crystal & symmetry & method & bulk modulus divided by modulus of rigidity & vl [km/s] & shear wave velocity [km/s] & average speed of sound [km/s] & Debye temperature (ΘD) [K] & amorphous limit of the lattice thermal conductivity [W m⁻¹ K⁻¹] \\
\hline
SiTeS & P21/c & r2SCAN+rVV10 & 2.09 & 2.57 & 1.39 & 1.55 & 150 & 0.31 \\